Calculated properties

With DFT-HSE06, we obtain for AlTiAsO6 [P321] a computed least direct gap of 4.22 eV, a computed band gap with spin-orbit coupling of 4.05 eV, a density of 4.88 g/cm³ and an energy above competing phases of 53 meV/atom.